Simulation summary

ruthenium thermal ALD on the Ru(10-15) surface by alternating Ru(Me-amd)2(CO)2 and H2 pulses, doses: 10 Pa for 2 s then 100 Pa for 10 s, with 5 s purges, Me-amd: N,N'-dimethylacetamidinate by a mean-field microkinetic model on RPBE//rev-vdW-DF2 (worse than guessing on published processes) (remark: this model missed its lab check; every site acts as a step edge in the model; the precursor already loosens a ligand as it lands; the model has no sink for the precursor's carbon, so any that stays limits growth; no growth of Ru; that may be false, as this functional puts deposition too far uphill) → net Ru growth per cycle (100 °C) 0.059 atoms/nm²